Task: estimate the DFT (r2SCAN) result for Sr2ZrPbO6 (P4/mmm) (remark: doubtful).
Answer: hole mass (harmonic mean over directions) 0.574 m_e

Task: estimate the revTPSS result for ScNbO4 (I-4m2).
Answer: hole mass (harmonic mean over directions) 2.386 m_e